First-principles data

With WC, we obtain for Al<sub>2</sub>S<sub>2</sub>Se (space group I4<sub>1</sub>md, #109) a conduction-band effective mass of 0.38 m₀.
Calculations on Ta<sub>La</sub> in tetragonal lanthanum vanadate (substituted fraction x = 1/6) with GGA-PBEsol yield a cell length a of 7.388 Å, a lattice parameter c of 6.389 Å, an average nearest-neighbor distance at the 8-coordinate dopant site of 2.226 Å and a relative variation of the volume per atom of -2.712 %.
With GGA-PBEsol, we obtain for CdZn<sub>2</sub>Be<sub>3</sub>Se<sub>3</sub>Te<sub>3</sub> (space group P31m, #157) a computed E<sub>gap</sub> of 1.31 eV.
Calculations on P<sub>S</sub> in TiAg<sub>2</sub>MgS<sub>4</sub> (space group I-4, #82) (substituted fraction x = 1/16) with LDA (remark: doubtful: it includes the strain energy of another functional's geometry) yield a ΔE<sub>sub</sub> of 2.46 eV.